DFT results

r2SCAN predicts that the 119Sn Mössbauer spectrum of tetragonal BaCaSn3 in P42/mmc has a mean isomer shift against CaSnO3 or SnO2 of 2.24 mm/s.
r2SCAN predicts that the 119Sn Mössbauer spectrum of monoclinic Ti8NiSn2 in Cm has a mean isomer shift against CaSnO3 or SnO2 of 1.57 mm/s.
r2SCAN predicts that the 119Sn Mössbauer spectrum of orthorhombic Ca2FeRhSn4 in Amm2 has a mean isomer shift against CaSnO3 or SnO2 of 1.95 mm/s.
r2SCAN gives the 119Sn Mössbauer spectrum of tetragonal Ca2MgIr4Sn3 in P-4m2 a mean isomer shift against CaSnO3 or SnO2 of 1.51 mm/s.